Calculated properties

NiAg5In4 [C2/m], +2.4% biaxial strain in the (001) plane by DFT (r2SCAN) -> calculated band gap 0.00 eV
CdClI [P21/m, #11], +3.6% [001] uniaxial strain by DFT (LDA) -> calculated band gap 1.96 eV
monogermane (GeH4) [I-43m, #217] by HSE06+D3 -> calculated band gap 7.60 eV
Ni3Nb2S8 [P-3m1, #164] by HSE06+D3(BJ) (remark: not the ground state) -> calculated band gap 1.47 eV